Simulation summary

According to transition-state theory on rev-vdW-DF2//r²SCAN+rVV10, tricarbonyl(trimethylenemethane)ruthenium adsorbed on a full inhibitor layer of butanethiol (bound by BuSH → C4H9S* + H*; 0.8 per nm²) on bare amorphous HfO2 (1.19 nm² cell, gas at 10 Pa) (remark: not checked against measurements; one patch of a glass that a learned potential made; with estimated vibrations) has a log10 of the equilibrium fractional coverage by the intact molecule, ignoring reactions (250 °C) of -4.4.